Simulation summary

Q: What does hybrid DFT (HSE06) give for Ti₂MoAl₈Ni [P3m1, no. 156] (remark: doubtful: it includes the strain energy of another functional's geometry)?
A: The E_form is -0.31 eV/atom.

Q: What does rMS-RPBEl give for a free-standing 2D crystal of SnAs [R3m, no. 160] (1 monolayer)?
A: The E_vac − E_VBM is 5.32 eV.

Task: estimate the DFT-LDA result for a free-standing 2D crystal of MoSSe [Pmma, no. 51] (thickness of 2 layers).
Answer: CBM depth below vacuum 4.36 eV

Q: What does r²SCAN+SOC give for the TiTaMo₂(110) surface [P4mm, no. 99] (film thickness 8.9 Å)?
A: The DOS near EF (about ±0.2 eV) is 0.947 states/eV per atom.

Task: estimate the HSE06+D3 result for a free-standing 2D crystal of Sc₂S₃ [P3̄m1, no. 164] (1 monolayer).
Answer: cleaving energy 0.22 J m-2

Q: What does HLE17 give for Bi₂InS₄Cl [C2/m, no. 12]?
A: The calculated largest eigenvalue gap in the neighborhood of the Fermi level is 2.254 eV and the calculated E_LUMO − E_HOMO is 2.254 eV.

Q: What does DFT (PBEsol) give for the Sn₂Zr₃Se₈(110) surface [C2/m, no. 12] (film thickness 6.7 Å)?
A: The CBM depth below vacuum is 4.59 eV.

Task: estimate the DFT (PBEsol) result for Ca₂PdIn₈ [P4/mmm, no. 123].
Answer: elastic stiffness constant C33 81.60 GPa, elastic stiffness constant C44 29.04 GPa and Voigt-Reuss-Hill Poisson ratio ν_VRH 0.289

Q: What does HISS give for Ba₃Mg₄Zn₄ [I4̄2m, no. 121]?
A: The DOS near EF (about ±0.4 eV) is 0.708 states/eV per atom.

Q: What does hybrid DFT (HSE06) give for BaMnF4 [Cmc21] (remark: not the ground state)?
A: The net magnetization is 0.83 Bohr magnetons per atom.

Task: estimate the DFT (r2SCAN) result for In₃Se [R3̄m, no. 166].
Answer: atomic volume 26.8 Å³ per atom

Task: estimate the HSEsol result for NaLiCuAs [Ama2, no. 40].
Answer: electron effective mass 0.37 mₑ